r²SCAN gives Pt3Sc2Te3 [Imm2] a bulk elastic modulus of 90 GPa.
r2SCAN+rVV10 predicts that LaN3OY3 [R3m] has a magnetic moment of 0.0 μB per atom.